r2SCAN+rVV10 gives SnK2S2 (P21/c, No. 14) a formation energy from the elements of -1.08 eV/atom.
r2SCANh gives Cu16Cd7SnSi8Se24S8 (Cm) a formation energy from the elements of -0.54 eV/atom.
r2SCAN+rVV10 gives ZnSHBr (P63mc, No. 186) a formation energy from the elements of -0.62 eV/atom.
B3LYP gives ordered Ba0.9Ca0.1WO4 (I-4, No. 82) (no spin) a formation energy from the elements of -2.90 eV/atom.
HSEsol predicts that Sn16Zn15RhSb32 (P-4, No. 81) has a formation energy from the elements of -0.08 eV/atom.
HSE06 gives double perovskite barium indium niobate a formation energy from the elements of -2.70 eV/atom.
r2SCAN predicts that Au5MnY3 (R-3, No. 148) has a formation energy from the elements of -0.82 eV/atom.
HSE06 gives ZnCaSeS (P3m1, No. 156) a formation energy from the elements of -1.41 eV/atom.
HSE06+D3 predicts that BN (Fmm2) has a formation energy from the elements of -1.35 eV/atom. Experiment gives BN (hexagonal, P63/mmc) a formation enthalpy of -254.4 kJ/mol, or -1.318 eV/atom (298 K).
r2SCAN predicts that Ir3Sc2Ge5 (Ibam, No. 72) (no spin) has a formation energy from the elements of -0.61 eV/atom.
r2SCAN+rVV10 predicts that Ga2Na2S3 (C2/m, No. 12) has a formation energy from the elements of -1.10 eV/atom.
r2SCAN+rVV10 predicts that SnAuCsS3 (C2/m, No. 12) has a formation energy from the elements of -0.74 eV/atom.
r2SCAN predicts that ScRh4Cd3 (I4/mmm) has a formation energy from the elements of -0.41 eV/atom.
r2SCAN gives SrZrSi2O7 (P21/c) a formation energy from the elements of -3.35 eV/atom.
r2SCAN gives Ag6ZnSn (Amm2) a formation energy from the elements of 0.03 eV/atom.
r2SCAN predicts that Zr3S4 (C2/m, No. 12) has a formation energy from the elements of -1.82 eV/atom.
r2SCAN gives Zn3Ni20B6 (Fm-3m, No. 225) a formation energy from the elements of -0.27 eV/atom.
HSE06 predicts that In2VO5 (Pnma) has a formation energy from the elements of -1.99 eV/atom.
r2SCAN predicts that Ag3Pd3Sc2 (Pmmm, No. 47) has a formation energy from the elements of -0.49 eV/atom.
r2SCAN gives InPu3N (Pm-3m, No. 221) a formation energy from the elements of -0.89 eV/atom.
r2SCAN gives Ta2Te (P4/nmm, No. 129) a formation energy from the elements of -0.25 eV/atom.
r2SCAN gives ordered Hf0.5Zr1.5N (Amm2, No. 38) a formation energy from the elements of -1.37 eV/atom.
r2SCAN gives WYN3 (C2/c, No. 15) a formation energy from the elements of -1.21 eV/atom.
r2SCAN+rVV10 predicts that InGe2SbTe5 (P3m1, No. 156) has a formation energy from the elements of -0.14 eV/atom.
r2SCAN predicts that MnSc7V8O32 (P1) has a formation energy from the elements of -2.99 eV/atom.
r2SCAN+rVV10 predicts that TiEr8Eu7Te16 (R-3m, No. 166) has a formation energy from the elements of -1.65 eV/atom.
r2SCAN gives SnAlCuSe4 (I-4, No. 82) a formation energy from the elements of -0.61 eV/atom.
r2SCAN predicts that FeTa4P (P4/mcc, No. 124) has a formation energy from the elements of -0.38 eV/atom.
r2SCAN predicts that Ge2ON2 (Cmc21, No. 36) has a formation energy from the elements of -0.63 eV/atom.
r2SCAN predicts that xenotime-type ErAsO4 has a formation energy from the elements of -2.63 eV/atom.
HSE06 gives Sr2TiSi2O8 (P4bm) a formation energy from the elements of -3.12 eV/atom.
r2SCAN gives Zr16C (P-3m1, No. 164) (no spin) a formation energy from the elements of -0.10 eV/atom.